When MnRhPtAl (space group F-43m, cubic) is calculated with DFT-r2SCAN (remark: without LO-TO splitting), the highest optical phonon frequency at Γ is 280 cm^-1.

When HfNi3Ge2 (space group P6_3/mmc, hexagonal) is calculated with DFT-PBEsol (remark: without LO-TO splitting), the highest optical phonon frequency at Γ is 262 cm^-1.

We ran PET-MAD-S 1.6 (machine-learned potential) on BaCrO4 (space group Cmcm) (remark: without LO-TO splitting) and found that its highest optical phonon frequency at Γ is 915 cm^-1.

When ScAsTe (space group Pnma, orthorhombic) is calculated with MACE-MPA-0 (machine-learned potential) (remark: without LO-TO splitting), the highest optical phonon frequency at Γ is 200 cm^-1.

When Al3AsSb2 (space group P6_3mc, hexagonal) is calculated with DFT (LDA) (remark: without LO-TO splitting), the highest optical phonon frequency at Γ is 365 cm^-1.

When Nb4NiInC2 (space group P-6m2, hexagonal) is calculated with DFT-PBEsol (remark: without LO-TO splitting), the highest optical phonon frequency at Γ is 640 cm^-1.

When double perovskite La2ZnPtO6 is calculated with DFT-PBEsol (remark: without LO-TO splitting), the highest optical phonon frequency at Γ is 625 cm^-1.

When Mn2Fe2Co3 (space group Imm2) is calculated with MEAM (force field) (remark: without LO-TO splitting), the highest optical phonon frequency at Γ is 261 cm^-1.

When MgYAl4 (space group Immm, orthorhombic) is calculated with PET-OMAD-S (machine-learned potential) (remark: without LO-TO splitting), the highest optical phonon frequency at Γ is 318 cm^-1.

We ran PET-OMat-S (machine-learned potential) on TiAgAl2 (space group P4mm, tetragonal) (remark: without LO-TO splitting) and found that its highest optical phonon frequency at Γ is 296 cm^-1.

We ran DFT-PBEsol on CuPtSb (space group F-43m, cubic) (remark: without LO-TO splitting) and found that its highest optical phonon frequency at Γ is 178 cm^-1.

We ran PET-OMat-S (machine-learned potential) on InSnBi (space group F-43m) (remark: without LO-TO splitting) and found that its highest optical phonon frequency at Γ is 95 cm^-1.

When Nb2Pt3 (space group Immm) is calculated with DFT-PBEsol (remark: without LO-TO splitting), the highest optical phonon frequency at Γ is 218 cm^-1.

We ran DFT-PBEsol on ZrNb3N4 (space group P-6m2, hexagonal) (remark: without LO-TO splitting) and found that its highest optical phonon frequency at Γ is 656 cm^-1.

When Ti2Ru3Ga (space group P-3m1, trigonal) is calculated with DFT-PBEsol (remark: without LO-TO splitting), the highest optical phonon frequency at Γ is 293 cm^-1.

When Bi3AsSe3 (space group P21/m) is calculated with MACE-MPA-0+D3(BJ) (machine-learned potential) (remark: without LO-TO splitting), the highest optical phonon frequency at Γ is 176 cm^-1.

When MgNi5 (space group Cmmm, orthorhombic) is calculated with DFT-PBEsol (remark: without LO-TO splitting), the highest optical phonon frequency at Γ is 362 cm^-1.

We ran MACE-MPA-0 (machine-learned potential) on Fe6Co2N (space group I4/mmm, tetragonal) (remark: without LO-TO splitting) and found that its highest optical phonon frequency at Γ is 779 cm^-1.

We ran DFT-PBEsol on InSnSb (space group P6_3mc, hexagonal) (remark: without LO-TO splitting) and found that its highest optical phonon frequency at Γ is 133 cm^-1.

We ran PET-OMAD-S (machine-learned potential) on Ir3RhAl4 (space group I4/mmm, tetragonal) (remark: without LO-TO splitting) and found that its highest optical phonon frequency at Γ is 418 cm^-1.

We ran PET-OMat-S (machine-learned potential) on Rh2AsBi (space group P2_1/c, monoclinic) (remark: without LO-TO splitting) and found that its highest optical phonon frequency at Γ is 250 cm^-1.

When Zr2NbIn (space group P4/mmm, tetragonal) is calculated with PET-OMAD-S (machine-learned potential) (remark: without LO-TO splitting), the highest optical phonon frequency at Γ is 193 cm^-1.

We ran PET-OMAD-S (machine-learned potential) on Sc2PBi (space group R-3m, rhombohedral) (remark: without LO-TO splitting) and found that its highest optical phonon frequency at Γ is 332 cm^-1.

We ran PET-OMAD-S (machine-learned potential) on Ta5Pd (space group P4/mmm, tetragonal) (remark: without LO-TO splitting) and found that its highest optical phonon frequency at Γ is 173 cm^-1.

When V2MoAu (space group P4/mmm, tetragonal) is calculated with DFT-PBEsol (remark: without LO-TO splitting), the highest optical phonon frequency at Γ is 281 cm^-1.

We ran DFT-PBEsol on SrMg2Zn2 (space group I4/mmm) (remark: without LO-TO splitting) and found that its highest optical phonon frequency at Γ is 243 cm^-1.

We ran PET-OMat-S+D3(BJ) (machine-learned potential) on Sn2GeS2Se4 (space group C2/m, monoclinic) (remark: without LO-TO splitting) and found that its highest optical phonon frequency at Γ is 301 cm^-1.

We ran EAM (force field) on Mg2Pd5Al (space group Pbam, orthorhombic) (remark: doubtful: it relaxed to a cell whose proportions differ from the given one's by over 8%; without LO-TO splitting) and found that its highest optical phonon frequency at Γ is 352 cm^-1.

When La3GaO (space group C2/m) is calculated with MACE-MPA-0 (machine-learned potential) (remark: without LO-TO splitting), the highest optical phonon frequency at Γ is 293 cm^-1.

When TaPt4 (space group I4/m, tetragonal) is calculated with PET-MAD-S 1.6 (machine-learned potential) (remark: without LO-TO splitting), the highest optical phonon frequency at Γ is 155 cm^-1.

We ran DFT-PBEsol on VPt4 (space group I4/m) (remark: without LO-TO splitting) and found that its highest optical phonon frequency at Γ is 191 cm^-1.

We ran DFT-PBEsol on Ag3SiTe4 (space group Pmn2_1, orthorhombic) (remark: without LO-TO splitting) and found that its highest optical phonon frequency at Γ is 323 cm^-1.